First-principles data

formula & space group & system & method & calculated electronic band gap [eV] & measured \\
\hline
corundum-type vanadium(III) oxide & R-3c & (11-20)-oriented surface, slab thickness = 4.8 Å & r2SCAN meta-GGA & 0.0 & bulk V2O3 (phase not stated): band gap = 0.66 eV (low-temperature insulating phase) \\